Computed values

Calculations on a C atom (in a molecule with no bond to the surface; bonded to 3 H and C; 2.2 Å above the adsorbate-free surface's top heavy atom) of intact adsorbed Hf(MeCp)2Me(OMe) on SiO₂(101) (α-cristobalite, OSiMe3: 2.4 nm⁻², OH: 2.4 nm⁻²) (coverage 0.61 per nm²) with r2SCAN ΔSCF on r2SCAN+rVV10 geometries (remark: its lab check passed, but had no case like this; one of several forms of this termination) yield a C 1s binding energy (referenced to the vacuum level of the adsorbate-free surface, calibrated to one measured line) of 289.68 eV.
Calculations on Ga-site vanadium in beta-gallium sesquioxide (octahedral Ga site, charge +2) with PBEsol (partly with r2SCAN force constants) + T-matrix (remark: not checked against measurements; the defect's scattering is probably a little low; a charged defect's resonance can depend on the cell's size; the change in the bonds probably reaches beyond the atoms calculated) yield a frequency of the lowest phonon-scattering resonance, sharp or broad, determined from scattering phase shifts of 3.0 THz.
With TASK on r2SCAN geometries, we obtain for Zn₂SnO₄ (P₄₁₂₂):Ga_Zn 6.25%, 1.5×10²¹ cm⁻³ (periodic array of neutral dopants, site beside 6 O, at the undoped r2SCAN lattice, site symmetry 2, no spin-orbit coupling) (remark: not checked against measurements; another form is close in energy, and other methods may prefer it) a free electrons per dopant of 1.
With RPBE ΔSCF on r2SCAN+rVV10 geometries, we obtain for a C atom (bonded to H, N and C, and to Ta of the surface; C-N 1.40 Å, C-C 1.43 Å, C-surface Ta 2.27 Å) of intact adsorbed pyridine on adsorbate-free Ta(110) (coverage 0.81 per nm²) (remark: its lab check passed, but had no case like this) a C 1s binding energy (referenced to the Fermi level, calibrated to one measured line) of 285.16 eV.
Calculations on the reaction H2(g) + Cl* → H* + HCl(g) (exchange with a surface group; the molecule's H atom bonds to the surface group's Cl atom, and the rest of the molecule stays on the surface) at a surface Ga atom on otherwise uncovered GaP(110) (a neighbouring P bears H, 1.25 nm² cell) with rev-vdW-DF2//r2SCAN+rVV10 (remark: not checked against measurements; includes a rearrangement of the surface; that state lies past the path's highest saddle) yield a binding energy of the reactant to the surface (negative if bound) of -0.11 eV.
Calculations on AlAs in F-43m (in tension along [211], other stresses relaxed) with DFT (r2SCAN) yield an initial modulus of elasticity of 118 GPa.
With RPBE, we obtain for diffusion of C along the fcc Cu Σ5 (310)[001] symmetric tilt GB (remark: the same calculation in r2SCAN missed its lab check) an E_seg relative to the most stable bulk Cu site (negative = bound) of -0.72 eV.
With HSE06+D3(BJ)//r2SCAN+rVV10, we obtain for Nb_2/ZnO(10-10) (wurtzite, bare surface) (lowest form found, unreacted with the surface) (remark: the same calculation in r2SCAN+rVV10 missed its lab check; rests on an intact structure that is metastable against reacting with the surface; the program warned about an electronic state) an energy per atom to break the cluster up completely into isolated adatoms on the surface of 0.99 eV, an adatom detachment energy (one atom, final state an isolated adatom) of 1.98 eV and a per-atom atomization energy of the supported cluster, to free atoms and the bare surface of 4.28 eV.
Calculations on an O vacancy with Mg in place of Hf beside it near the interface of amorphous HfO2 on amorphous SiO2 (0.3 Å into the amorphous HfO2 from interface 1) with TASK (remark: one site in one model; a metastable level in HSE06; the same calculation in HSE06 missed its lab check) yield a -1/-2 CTL referenced to the VBM of amorphous HfO₂ of 3.35 eV.
Calculations on Ti-site Ru in tetragonal strontium titanium trioxide (charge +1, spin 3/2, about C1 symmetry, nucleus: O with 1 Ru at 1.95 Å, 1 Ti at 1.98 Å and 2 Sr at 2.68 to 2.69 Å, 1.95 Å from the atom with the most spin) with r2SCAN on HSE06 geometries (remark: some of the distortion may be the host's own) yield a quadrupolar coupling constant χ of oxygen-17 of -3.85 MHz and an integrated spin magnetization in the atom's Voronoi volume of 0.119 electrons.
Calculations on the gas-phase oxidative addition of CH₃CH₂I to IrCl(CO)₂ to form Ir(C₂H₅)ClI(CO)₂ with ωB97X-D3(BJ) yield a C–I distance in the product (broken bond) of 3.55 Å, a Mayer bond order of the broken C-I bond in the product of 0.04, a length of the newly formed Ir–C bond in the product of 2.08 Å, an Ir-C Mayer BO (bond formed, product) of 0.93, a length of the newly formed Ir–I bond in the product of 2.61 Å and an Ir-I Mayer BO (bond formed, product) of 0.81.
Calculations on Be on Al's site in Al8SbAs7 in F-43m (an ordered alloy, on the 16e site with 3 As + 1 Sb neighbours at a mean 2.49 Å, with the pure elements as reservoirs) with r2SCAN with HSE06 band edges (remark: not checked against measurements) yield a formation energy with the Fermi level at midgap of 0.89 eV and a ground-state defect charge for EF − EV = Eg/2 of -1 e.
Calculations on a vacancy of S in 2H-MoS2 in P63/mmc (net spin 0 μB at charge 0 and 1 μB at charge -1) with hybrid DFT (HSE06) (remark: may be a broken-symmetry spin state; such barriers missed their lab check, and real ones can be far lower) yield a non-radiative electron-capture barrier by Marcus theory, starting from charge state 0 of 0.71 eV and a Marcus activation energy for hole capture by the defect in charge state -1 of 1.15 eV.
Calculations on the removal of one surface atom as SiF4(g) on initially bare Si(111), with adatoms and rest atoms (2×2), after adsorbing 3.9 HF per nm² (1.53 nm² cell) with rev-vdW-DF2//r2SCAN+rVV10 (remark: not checked against measurements; a rebuilt layer, which a real surface needn't reach; an upper bound) yield a removal energy at the easiest site found, with any ligands taken from the surface of 2.13 eV.
Calculations on Zn-site Ag in sphalerite (zinc monosulfide) (net spin 1 μB at charge 0 and 0 μB at charge -1) with HISS (remark: this method missed its lab check) yield an acceptor ionization energy (-/0) of 0.70 eV and a (-/0) thermodynamic transition level below the conduction band edge of 3.22 eV. In experiments on ZnS (phase not stated), the defect level above the valence band is 720 meV (for Ag, acceptor).
Calculations on an O atom (bonded to 1 Ga and 2 Zn; 1.97 Å from the defect) at interstitial H (charge -1; as a hydroxyl; nearest metals Zn at 2.4 Å, Zn at 2.4 Å, Ga at 2.5 Å, Zn at 2.9 Å and Zn at 3.1 Å) in amorphous Ga-Zn mixed oxide with a molar Ga-to-Zn ratio of 1:2 with LAK on r2SCAN geometries (remark: such values missed their lab check; a learned potential made the glass; metals trap two of the electrons, and in HSE06 such forms are almost never as stable as charge +1; includes a lasting rearrangement of the glass) yield a nuclear quadrupole coupling constant C_Q of ¹⁷O of 3.53 MHz.